First-principles data

MoP2 in Cmc21 by r²SCAN -> density of electronic states g(E) within roughly 0.2 eV on either side of the Fermi level 0.160 states/eV per atom
TaMo2Pt2Al4 in C222, under 4 GPa by PBEsol -> density of electronic states g(E) within roughly 0.2 eV on either side of the Fermi level 0.790 states/eV per atom
chalcopyrite ZnSiAs2 in I-42d, [001] axis strained uniaxially by +3.6% by B3LYP -> theoretical lowest direct bandgap 2.138 eV; vs lab value: unstrained ZnSiAs2 (chalcopyrite, I-42d): smallest direct gap 2.13 eV (298 K)
C2F3N in Cmc21, under 3 GPa by rVV10 -> electron effective mass m* 1.93 m₀
fcc Ar, under 3 GPa by vdW-DF3-opt2 -> electron effective mass m* 0.48 m₀; vs lab value: Ar (solid, Fm-3m) at ambient pressure: electron mass 0.5 m_e (from Wannier series of Xe impurity, impurity exciton spectra)
FeSe4 in C2/m by r²SCAN -> V/N 20.4 Å3/atom
LaNa3Se3 in R-3 by r²SCAN -> formation energy per atom -1.65 eV/atom
YbFeIn5 in P4/mmm by LAK (remark: not the ground state; 4f moments left out) -> magnetic moment 0.39 μB per atom